Simulation summary

Within PBEsol+DMFT, Co3Ni in P-6m2 (at 8 GPa) is found to have a largest lasting moment of a d shell in the paramagnet of 0.686 μB, a largest instantaneous moment of a d shell of 1.581 μB and a mass enhancement of the quasiparticles of 1.988.

VNi7 in I4/mmm was studied in PBEsol+DMFT, where its largest lasting moment of a d shell in the paramagnet equals 0.252 μB, its largest instantaneous moment of a d shell equals 1.882 μB and its mass enhancement of the quasiparticles equals 1.807.

Within PBEsol+DMFT, SnTaMoS6 in P3m1 (at 4.5 GPa) is found to have a largest lasting moment of a d shell in the paramagnet of 0.197 μB, a largest instantaneous moment of a d shell of 1.826 μB and a mass enhancement of the quasiparticles of 1.078.

Within PBEsol+DMFT, C6H18Cr2N12 in R-3 (at 4 GPa) is found to have a largest lasting moment of a d shell in the paramagnet of 3.099 μB and a largest instantaneous moment of a d shell of 3.264 μB.

LuCuO3 in R-3c was studied in PBEsol+DMFT, where its largest lasting moment of a d shell in the paramagnet equals 0.127 μB, its largest instantaneous moment of a d shell equals 0.951 μB and its mass enhancement of the quasiparticles equals 1.348.

WHf2VO8 in P2/m (using the WTi2VO8 cell parameters) was studied in PBEsol+DMFT (remark: doubtful: the run may have ended in a false, metastable or unconverged electronic or spin state), where its largest lasting moment of a d shell in the paramagnet equals 2.814 μB and its largest instantaneous moment of a d shell equals 2.969 μB.

Within PBEsol+DMFT, Mn2Co3NiAu2N in Fmm2 (-1.5% biaxial strain in the (001) plane) is found to have a largest lasting moment of a d shell in the paramagnet of 3.549 μB and a largest instantaneous moment of a d shell of 3.716 μB.

CrAu4 in I4/m was studied in PBEsol+DMFT, where its largest lasting moment of a d shell in the paramagnet equals 4.328 μB and its largest instantaneous moment of a d shell equals 4.413 μB.

Pr2Fe2O3Se2 in I4/mmm (-1.5% biaxial strain in the (001) plane) was studied in PBEsol+DMFT, where its largest lasting moment of a d shell in the paramagnet equals 3.724 μB and its largest instantaneous moment of a d shell equals 3.765 μB.

Within PBEsol+DMFT, LiMgLa2Ru2Si4 in C222 is found to have a largest lasting moment of a d shell in the paramagnet of 0.178 μB, a largest instantaneous moment of a d shell of 1.478 μB and a mass enhancement of the quasiparticles of 1.108.

WMo2S2Te4 in P3m1 (ε = +2% along [11-20], all other strain components zero) was studied in PBEsol+DMFT, where its largest lasting moment of a d shell in the paramagnet equals 0.064 μB, its largest instantaneous moment of a d shell equals 1.770 μB and its mass enhancement of the quasiparticles equals 1.051.

W2Ir3Co3 in P-6m2 (ε_biax = +0.75% in the (11-20) plane) was studied in PBEsol+DMFT, where its largest lasting moment of a d shell in the paramagnet equals 0.344 μB, its largest instantaneous moment of a d shell equals 1.500 μB and its mass enhancement of the quasiparticles equals 1.470.